1. MIM structure with a monoclinic HfO2(010) dielectric, TiN(001) electrodes and 7.5 × 10¹⁴ cm⁻² of excess O, O atom (bonded to 2 Ti at 2.05 to 2.14 Å and 2 Hf at 2.17 to 2.18 Å; 2.1 Å into the monoclinic HfO2(010) from the electrode's outer plane) in a stack: LAK ΔSCF on r2SCAN geometries (remark: atoms' shifts narrowly missed their lab check; one small model of the interface; the oxide's binding energies are probably too high) O 1s BE (vs. E_F, calibrated to one measured line) 529.71 eV